{"formula": "Th2Co2Au", "sg": "Cmmm, no. 65", "xc": "DFT-r2SCAN", "magnitude of e²qQ/h at the Co site [MHz]": 63.3, "Co NQR frequency ν_NQR (highest line) [MHz]": 12.7}
{"formula": "LiMnH3", "sg": "Pmmn, no. 59", "xc": "DFT-r2SCAN", "magnitude of e²qQ/h at the Mn site [MHz]": 21.6, "Mn NQR frequency ν_NQR (highest line) [MHz]": 6.07}
{"formula": "BiGaAl2O6", "sg": "C2/c, no. 15", "xc": "DFT-r2SCAN", "magnitude of e²qQ/h at the Ga site [MHz]": 45.2, "Ga NQR frequency ν_NQR (highest line) [MHz]": 24.1, "aluminum electric field gradient (V_zz) [×10²¹ V/m²]": -0.66, "η_Q(Al)": 0.42, "magnitude of e²qQ/h at the Al site [MHz]": 2.33, "Al NQR frequency ν_NQR (highest line) [MHz]": 0.676}
{"formula": "MgCuAl3", "sg": "Pnma, no. 62", "xc": "DFT-r2SCAN", "magnitude of e²qQ/h at the Cu site [MHz]": 3.45, "Cu NQR frequency ν_NQR (highest line) [MHz]": 1.93}
{"formula": "BaVWO6", "sg": "C2, no. 5", "xc": "r²SCAN+U", "magnitude of e²qQ/h at the V site [MHz]": 7.98, "V NQR frequency ν_NQR (highest line) [MHz]": 1.71, "tungsten electric field gradient (V_zz) [×10²¹ V/m²]": -21.5, "η_Q(W)": 0.18}
{"formula": "Ca2Pt4Ga3Bi", "sg": "P-4m2", "xc": "DFT-r2SCAN", "magnitude of e²qQ/h at the Bi site [MHz]": 281, "Bi NQR frequency ν_NQR (highest line) [MHz]": 46.9}
{"formula": "SrCa2LaPd", "sg": "P4/mmm", "xc": "DFT-r2SCAN", "magnitude of e²qQ/h at the Ca site [MHz]": 4.63, "Ca NQR frequency ν_NQR (highest line) [MHz]": 0.990, "lanthanum electric field gradient (V_zz) [×10²¹ V/m²]": -6.83, "η_Q(La)": 0.00, "magnitude of e²qQ/h at the La site [MHz]": 34.0, "La NQR frequency ν_NQR (highest line) [MHz]": 7.29}
{"formula": "BaCu2Ga", "sg": "P6_3/mmc, no. 194", "xc": "DFT-r2SCAN", "magnitude of e²qQ/h at the Cu site [MHz]": 33.6, "Cu NQR frequency ν_NQR (highest line) [MHz]": 16.8, "gallium electric field gradient (V_zz) [×10²¹ V/m²]": 8.27, "η_Q(Ga)": 0.00, "magnitude of e²qQ/h at the Ga site [MHz]": 34.2, "Ga NQR frequency ν_NQR (highest line) [MHz]": 17.1}
{"formula": "Ti2Co2PdAl5", "sg": "P4/mbm, no. 127", "xc": "DFT-r2SCAN", "magnitude of e²qQ/h at the Co site [MHz]": 43.7, "Co NQR frequency ν_NQR (highest line) [MHz]": 8.95, "palladium electric field gradient (V_zz) [×10²¹ V/m²]": 2.15, "η_Q(Pd)": 0.00, "magnitude of e²qQ/h at the Pd site [MHz]": 34.4, "Pd NQR frequency ν_NQR (highest line) [MHz]": 10.3}
{"formula": "trigonal kalsilite (KAlSiO4)", "xc": "DFT-r2SCAN", "magnitude of e²qQ/h at the Al site [MHz]": 1.44, "Al NQR frequency ν_NQR (highest line) [MHz]": 0.433, "silicon electric field gradient (V_zz) [×10²¹ V/m²]": 0.40, "η_Q(Si)": 0.00}
{"formula": "LaPdAu", "sg": "Cmcm, no. 63", "xc": "DFT-r2SCAN", "magnitude of e²qQ/h at the Pd site [MHz]": 221, "Pd NQR frequency ν_NQR (highest line) [MHz]": 58.9}
{"formula": "Sc6AlAs2Se3", "sg": "C2/m, no. 12", "xc": "DFT-r2SCAN", "magnitude of e²qQ/h at the As site [MHz]": 5.91, "As NQR frequency ν_NQR (highest line) [MHz]": 3.23}
{"formula": "Ca2LaPt9", "sg": "R-3m, no. 166", "xc": "DFT-r2SCAN", "magnitude of e²qQ/h at the La site [MHz]": 75.7, "La NQR frequency ν_NQR (highest line) [MHz]": 16.2}
{"formula": "La8SbAs3Te4", "sg": "R-3m, no. 166", "xc": "r²SCAN+rVV10", "magnitude of e²qQ/h at the As site [MHz]": 7.05, "As NQR frequency ν_NQR (highest line) [MHz]": 3.54}
{"formula": "NiMnS3", "sg": "R-3, no. 148", "xc": "DFT-r2SCAN", "magnitude of e²qQ/h at the Mn site [MHz]": 4.72, "Mn NQR frequency ν_NQR (highest line) [MHz]": 1.42, "sulfur electric field gradient (V_zz) [×10²¹ V/m²]": -5.45, "η_Q(S)": 0.19, "magnitude of e²qQ/h at the S site [MHz]": 9.15, "S NQR frequency ν_NQR (highest line) [MHz]": 4.60}
{"formula": "SrCuBi", "sg": "P6_3/mmc, no. 194", "xc": "r²SCAN+rVV10", "magnitude of e²qQ/h at the Cu site [MHz]": 36.8, "Cu NQR frequency ν_NQR (highest line) [MHz]": 18.4, "bismuth electric field gradient (V_zz) [×10²¹ V/m²]": -17.1, "η_Q(Bi)": 0.00, "magnitude of e²qQ/h at the Bi site [MHz]": 174, "Bi NQR frequency ν_NQR (highest line) [MHz]": 29.0}